Computed values

amorphous Al2O3 capped with amorphous ZrO2, Al atom (bonded to 4 O at 1.78 to 1.92 Å; 2.1 Å from the defect's centre; 0.1 Å into the amorphous Al2O3 from the interface) at an O vacancy (charge +2; 0.6 Å into the amorphous ZrO2 from the interface) in a stack by HSE06 ΔSCF (remark: atoms' shifts narrowly missed their lab check; one small model of the interface; includes a wider rearrangement of the stack; the frozen core made Al's shifts 12% off in test molecules) -> Al 2p core-level shift with respect to the mean binding energy in the interior of a-Al2O3 without the defect 1.41 eV
CH3C(C)CHCCH3/Ru(0001) by optB88-vdW//rev-vdW-DF2 (remark: the same calculation in rev-vdW-DF2 missed its lab check) -> formation energy referenced to gas-phase CH4 and H2 4.20 eV
amorphous HfO2 between Ti3AlC(001) electrodes, Ti atom (bonded to 2 C at 2.04 to 2.08 Å and 4 Al at 2.79 to 3.10 Å; 4.1 Å into the electrode from the electrode's outer plane) in a stack by r2SCAN ΔSCF (remark: atoms' shifts narrowly missed their lab check; one small model of the interface; the stack's own moments are left out) -> binding energy of the titanium 2p3/2 core level from the Fermi energy, calibrated using one experimental line 454.26 eV, Ti 2p binding energy shift relative to the average peak position in the electrode interior 0.03 eV
monoclinic ZrO2 (No. 14), H at an interstitial site adjacent to an O self-interstitial (H_i–O_i), charge -1, C1 symmetry, local vibrational mode: the highest of 3, mainly a stretch of O-H by r2SCAN meta-GGA -> harmonic vibrational frequency 3651 cm-1, ω_harm (defect H → D) 2656 cm-1, harmonic frequency ω with the defect oxygen atom labeled as ¹⁸O instead of ¹⁶O 3639 cm-1
aqueous-phase HCl, singlet by B3LYP-D4/C-PCM with no outer waters -> d(Cl–H) of the most positively charged hydrogen 1.294 Å, zero-point vibrational energy 17.1 kJ/mol
alpha-Ge, single vacancy (VGe), most stable geometry for each charge state by DD-r2SCAN (remark: the spin is unsure) -> lowest principal value of the elastic dipole tensor for q = -2, E_F = E_VBM (positive = expansive) -10.5 eV, intermediate principal value of the force dipole tensor (elastic dipole, positive for dilation of the crystal) in the -2 charge state, E_F at the valence band top -10.5 eV, highest principal component of the elastic dipole tensor, P_max (charge state -2, Fermi level at the valence band maximum, positive for expansion of the host) -3.2 eV
amorphous ternary oxide containing indium and zinc in a mole ratio of 1 to 3, In atom (bonded to 5 O; to 6 O without the defect; 2.91 Å from the defect) at interstitial H (charge +1; as a hydroxyl; nearest metals Zn at 2.3 Å, In at 2.5 Å, Zn at 2.7 Å, Zn at 2.7 Å and Zn at 2.8 Å) by r2SCAN meta-GGA (remark: not checked against measurements; a learned potential made the glass; includes a lasting rearrangement of the glass; without the cell's charged background, about 0.2 eV higher per unit of positive charge; with the core hole its sign may differ) -> initial-state contribution to the In 1s binding energy shift from the average over In atoms in the defect-free film 0.05 eV, initial-state contribution to the In 1s binding energy shift, referenced to the same atom with no defect present 0.20 eV
A15 Nb3Ga, r2SCAN-relaxed structure by r2SCAN meta-GGA (remark: the lattice has imaginary phonons at 295 K in one or more functionals) -> Sharvin conductance per unit area through the (001) plane 0.941 ×10¹⁵ S/m², Sharvin conductance per unit area through the (110) plane 1.00 ×10¹⁵ S/m², Sharvin conductance per unit area through the (111) plane 1.03 ×10¹⁵ S/m²